an O vacancy with added 2 H near the interface of Al2O3 on Ga-terminated GaAs(001), 0.1 Å into the amorphous Al2O3 from interface 1, the upper cation-terminated (001) face of GaAs against Al2O3 by DFT-HSE06 (remark: one site in one model) => total spin magnetization in charge state -1 1 μ_B, Hirshfeld spin moment of the Ga atom carrying the most spin, charge state -1 0.19 μ_B
InGaZnO4 [P2/m], (W_In–F_i) defect complex, Ga and Zn ordered in rows, charge +1, spin 1/2, on the In site with 6 O at a mean 2.19 Å, about Cs symmetry, nucleus: In with 6 O at 2.14 to 2.24 Å, 3.31 Å from the atom with the most spin, mean of 2 alike by DD-PBE0 on HSE06 geometries (remark: sensitive to the k-mesh) => ¹¹⁵In nuclear quadrupole coupling constant 193 MHz, net unpaired spin inside the atomic Voronoi polyhedron 0.020 electrons
unsupported 6-cation-layer (010) slab cleaved from ferroelectric o-ZrO2 (Pca21), polar axis along c, 1 H2O adsorbed on each surface per 27 Å² cell by HSE06 on r2SCAN+rVV10 geometries (remark: not checked against measurements; the bare film is only metastable; sensitive to the arrangement of H) => ionisation energy change ΔIE from the bare film (bulk band-edge reference, two-face average) -0.70 eV
aqueous conversion of [Co(C8H4O4)(H2O)5] (octahedral, quartet, ligand bound by 1 carboxyl O) to [Co(C8H4O4)(H2O)4] (octahedral, quartet, ligand bound by 2 carboxyl O), balanced by liquid water; ligand, in any protonation state: phthalate by LC-ωPBE-D3(BJ)/SMD//B3LYP-D4 with no outer waters (remark: not checked against measurements) => standard-state Gibbs free energy change (25 °C) 4.6 kJ/mol
amorphous Ga-Zn oxide (Ga:Zn = 5:1), Ga atom (bonded to 4 O; 2.52 Å from the defect) at an O vacancy with one H 2.8 Å away (charge -1; as H on metal; the missing O was bonded to 3 Ga; the metals nearest to the vacant site are Ga at 1.5 Å, Ga at 1.6 Å, Ga at 2.3 Å, Ga at 2.9 Å and Ga at 3.1 Å) by DFT-r2SCAN (remark: not checked against measurements; a learned potential made the glass; metals trap two of the electrons; without the cell's charged background, about 0.2 eV higher per unit of positive charge; with the core hole its sign may differ) => initial-state Ga 1s binding energy relative to the average for gallium in the defect-free film -0.34 eV, Ga 1s binding energy shift in the initial-state approximation, relative to the same atom without the defect -0.37 eV
amorphous InGaO_x (In/Ga = 1/5), O atom (bonded to 2 Ga; to 1 In and 2 Ga without the defect; 3.68 Å from the defect) at interstitial H (charge +1; as a hydroxyl; nearest metals Ga at 2.4 Å, Ga at 2.5 Å, Ga at 2.7 Å, Ga at 2.7 Å and In at 3.5 Å) by DFT-r2SCAN (remark: such values missed their lab check; a learned potential made the glass; includes a lasting rearrangement of the glass; the sign means little, as η is near 1) => ¹⁷O C_Q -4.97 MHz, quadrupole asymmetry parameter η 0.94
the 180° domain wall on (11-20) in R3c LiNbO3, the Y wall by r2SCAN+rVV10 (remark: not checked against measurements) => domain wall energy per unit area 173.5 mJ/m², energy barrier for domain-wall motion by one step, per unit area 41.7 mJ/m², electric field at which the barrier to whole-wall motion vanishes at 0 K 4.3 MV/cm, polarization difference across the domain wall 165.4 μC/cm², excess thickness due to the domain wall -2 pm, largest Bloch-like polar displacement in the wall 0.03 Å
O_i point defect near the interface of a-Al2O3 on a-InGa3Zn2O8, distance to interface 2 = 6.9 Å, in a-InGa3Zn2O8, CN(O) = 2 at q = +2, CN(Ga) = 1 and CN(In) = 2 at q = -2 by DFT-HSE06 (remark: one site in one model; this method missed its lab check) => isotropic 17O hyperfine parameter at the most spin-polarized atom in charge state +1 -50.6 MHz
amorphous GaZnO_x (Ga/Zn = 1/5), O atom (bonded to 4 Zn; 2.95 Å from the defect) at an O vacancy with one H 2.1 Å away (charge -1; as H on metal; the missing O was bonded to 1 Ga and 2 Zn; the metals nearest to the vacant site are Ga at 1.4 Å, Zn at 1.7 Å, Zn at 1.7 Å, Zn at 2.9 Å and Ga at 3.2 Å) by LAK on r2SCAN geometries (remark: such values missed their lab check; a learned potential made the glass; metals trap two of the electrons, and in HSE06 such forms are almost never as stable as charge +1) => ¹⁷O C_Q 2.90 MHz
monoclinic HfO2 [P21/c], (S_O–Cu_i) defect complex, charge +2, spin 1/2, on the O site with 3 Hf at a mean 2.08 Å, about C1 symmetry, nucleus: Cu with 3 O at 1.91 to 1.95 Å, 1 S at 2.25 Å and 2 Hf at 2.60 to 2.61 Å, part of the defect and with the most spin by DD-PBE0 on HSE06 geometries (remark: not checked against measurements) => copper-63 quadrupolar coupling constant 10.3 MHz
gas-phase reaction Si(CH3)3(OCH3) + SiCl(OSiH3)3 → SiCl(CH3)3 + Si(OCH3)(OSiH3)3, second reactant: a molecular model of a chloride; surface modeled: silica by PBE0-D3(BJ)//ωB97X-D3(BJ) (remark: not checked against measurements; part of the path wasn't followed, so the barrier may be higher; a lower saddle may exist) => activation enthalpy at 298 K relative to the separated reactants on the singlet surface 98.8 kJ/mol
gaseous PtCl(cod), name: chloro(1,5-cyclooctadiene)platinum by ωB97M-V//ωB97X-D3(BJ) (remark: not checked against measurements) => adiabatic electron affinity including structural rearrangement of the anion 1.77 eV
gaseous ScS, name: scandium monosulfide by binary-encounter-Bethe (BEB) theory on G0W0 levels//ωB97X-D3(BJ) (remark: not checked against measurements) => electron-impact total ionization cross section (TICS) at 50 eV 10.1 Å², electron-impact total ionization cross section (TICS) at 70 eV 9.81 Å², electron-impact total ionization cross section (TICS) at 100 eV 8.98 Å², electron-impact total ionization cross section (TICS) at 200 eV 6.61 Å², electron-impact total ionization cross section (TICS) at 500 eV 3.68 Å², electron-impact total ionization cross section (TICS) at 1000 eV 2.19 Å²
Si4O5N2 on (001)-oriented Si, Si atom (bonded to 2 O at 1.62 to 1.64 Å and 2 N at 1.70 to 1.78 Å; bonded to the added O; 3.5 Å into the amorphous Si4O5N2 from the interface) at an N dangling bond (backed by two Si) with O in place of the N (charge 0; 3.6 Å into the amorphous Si4O5N2 from the interface) in a stack by HSE06 ΔSCF (remark: atoms' shifts narrowly missed their lab check; one small model of the interface; the frozen core made Si's shifts 12% too large in test molecules; includes this model's interface dipole) => Si 2p core-level shift relative to the mean binding energy inside defect-free Si 3.15 eV
amorphous GaZnO_x (Ga/Zn = 2/1), O atom (of a hydroxyl; neighbours Ga at 1.89 Å (which has 5 O), Zn at 1.95 Å (4 O); H at 0.968 Å; 0.97 Å from the defect) at interstitial H (charge +1; as a hydroxyl; nearest metals Zn at 2.4 Å, Ga at 2.4 Å, Ga at 2.6 Å, Zn at 2.6 Å and Ga at 2.8 Å), spectrum broadened by 1 eV, photon energies calibrated using the experimental ZnO peak by r2SCAN with half a core hole (remark: such values missed their lab check; a learned potential made the glass; includes a lasting rearrangement of the glass) => rising-edge energy at 0.25 Mb in the O K-edge absorption spectrum 534.30 eV, O K-edge XAS centroid (528–548 eV) 540.43 eV, O K-edge XANES peak energy (peak 1 of 2) 539.0 eV, E_peak (O K-edge XAS, 2nd of 2 peaks) 542.8 eV
vacancy-compensated Ba-doped Hf0.5Zr0.5O2 in the antipolar Pbca structure, 3.12% Ba on cation sites, 1.56% V_O on O sites, coherent with the (001) plane of the polar phase at +1% biaxial strain, in its own most stable orientation, one SQS supercell (Zr16Hf15BaO63) by DFT (LDA) (remark: not checked against measurements) => total energy difference with respect to the Pca2_1 ferroelectric film -21.0 meV per formula unit
thermal ALD of NiSi on Ni/Si-terminated NiSi(010) (axes b < a < c) from NiCp2, then SiCl4, then H2, doses: 10 Pa for 2 s then 100 Pa for 10 s then 100 Pa for 10 s, with 5 s purges by a mean-field microkinetic model on optB88-vdW//rev-vdW-DF2 (worse than guessing on published processes) (remark: this model missed its lab check; growth from the precursor alone may be false; the model has no sink for the precursor's carbon, so any that stays limits growth; saturation is unsure, as dense layers rebuild the surface; no growth of NiSi, with solid C favoured; that may be false, as this functional puts deposition too far uphill; not yet steady; a gap in growth may be false, as a full layer can jam in the model) => net Ni loading per cycle at T = 300 °C 0.012 atoms/nm², net Si loading per cycle at T = 300 °C 0.013 atoms/nm²
Ge(111), with one H on each top Ge atom, etch step (*Ge)2Ge(OH)2 + H2O(g) + NH3(g) → (*Ge)Ge(OH)3 + *GeH + NH3(g) (H2O breaking the Ge-Ge back bond, with NH3 as the proton's relay; once the site has reacted with 1 H2O), 1.25 nm² cell by HSE06-D3(BJ)//r2SCAN+rVV10 (remark: r2SCAN+rVV10 missed its lab check on barriers; a higher saddle may lie on the way; the saddle covers only a later part of the step; the saddle covers only part of the step) => backward activation energy E_a,b (adsorbed products as reference) 1.06 eV
bare Si0.5Ge0.5(100), with buckled dimers (p(2×2)), surface Si atom (bonded to Si and 2 Ge, and to Cl of the adsorbate; 0.5 Å below the adsorbate-free surface's top heavy atom) beside reacted Si2Cl6 (split into Cl5Si2 (on Ge) and Cl (on Si)), coverage 0.82 per nm² by PBEsol ΔSCF on r2SCAN+rVV10 geometries (remark: its lab check passed, but had no case like this; one random arrangement of the alloy; other products may be lower) => Si 2p3/2 binding energy (referenced to the vacuum level of the adsorbate-free surface, calibrated to one measured line) 105.06 eV, Si 2p3/2 CLS relative to the substrate component 0.76 eV
bare NiAl(110), ordered monolayer of the thiol C12H23F3S (R-SH → RS* + ½ H2, R = 12,12,12-trifluorododecyl), 2.89 molecules per nm², 1 per cell by r2SCAN+rVV10 on rev-vdW-DF2 geometries (remark: not checked against measurements) => per-molecule reaction energy ΔE_r (from the uncoated surface and gaseous reactant, ΔE_r < 0 favorable) -2.34 eV, bare-substrate work function 4.88 eV
gas-phase ligand exchange Rh(hfac)(CO)2 + SiH2I2 → RhI(CO)2 + SiH2IOC(CF3)(CHC(CF3)(O)), hfac: hexafluoroacetylacetonate by ωB97M-V//ωB97X-D3(BJ) (remark: not checked against measurements) => enthalpy of reaction at 298 K 69.3 kJ/mol, reaction Gibbs free energy (T = 100 °C, p = 1 bar) 58.4 kJ/mol, reaction Gibbs free energy (T = 200 °C, p = 1 bar) 55.9 kJ/mol, reaction Gibbs free energy (T = 300 °C, p = 1 bar) 53.5 kJ/mol, reaction Gibbs free energy (T = 400 °C, p = 1 bar) 51.1 kJ/mol
bare Ta(110), etch step SF6(g) → F (on 2 Ta) + 4 F (each on 3 Ta) + SF (on 4 Ta) (SF6 breaking its S-F bond), 1.23 nm² cell by rev-vdW-DF2//r2SCAN+rVV10 (remark: not checked against measurements) => ΔE_ads before reaction (negative if bound) -0.18 eV, energy of the product relative to the separated reactants -15.22 eV
4H-SiC, (Ge_Si–S_C) defect complex, C(h) and Si(h) sites, M = 0 μB (q = +2) and 1 μB (q = +1) by DD-r2SCAN (remark: the pair isn't bound at some charges) => generalised configuration coordinate offset ΔQ between the +2 and +1 charge states 1.41 amu^½ Å, max. atomic displacement, +2/+1 0.22 Å
amorphous mixed oxide of indium, gallium and zinc in the atomic proportions 2:1:2, Zn atom (bonded to 4 O; 3.04 Å from the defect) at interstitial H (charge -1; as H on metal; nearest metals Zn at 1.6 Å, Ga at 2.9 Å, In at 3.0 Å, Zn at 3.0 Å and In at 3.5 Å) by HSE06 on r2SCAN geometries (remark: such values missed their lab check; a learned potential made the glass; usually not the lowest form at this charge) => ⁶⁷Zn quadrupolar coupling constant C_Q -22.3 MHz